With LDA, we obtain for GaTi2C (R3m, #160) a calculated band-gap energy of 0.00 eV.
Calculations on delafossite AgInO2 (R-3m) (-3% uniaxial strain along [11-20], other dimensions held) with PBEsol yield a minimum optical phonon frequency ω_min at the Γ point (imaginary modes negative) of 80.91 cm-1.